First-principles data

With r²SCAN, we obtain for L12 ScIr3 (Pm-3m) a rigidity modulus of 121 GPa and a modulus of elasticity of 316 GPa.
Calculations on the Ba₂CoO₃ (001) surface (Immm) with r²SCAN+rVV10 yield a surface energy of 0.59 J/m².
Calculations on Mo₂InN (P6₃/mmc) with r²SCAN yield an enthalpy of formation of -0.06 eV per atom.
With strained cells' levels (r²SCAN, without spin-orbit coupling), we obtain for ordered Mg₀.₅Zn₀.₅S (Pna2₁) (temperature: 600, bands: hse06, carriers: holes, doping: 19) a valence-band deformation potential of 2.0 eV.